With rev-vdW-DF2, we obtain for the reaction Ru(acac)2(CO)2* → Ru(acac)(CO)2* + acac* on Ru(10-15) precovered with 1.2 acac per nm² (1.69 nm² cell, acac: acetylacetonate) (remark: DFT didn't follow the whole path) a r(Ru···O) of the scissile bond in the transition structure of 2.15 Å, an absolute value of the transition-state imaginary frequency, frozen slab of 85 cm⁻¹, a net adsorbate charge at the transition state from Bader analysis of -1.25 e and a zero-point energy correction to the forward activation energy of -0.01 eV.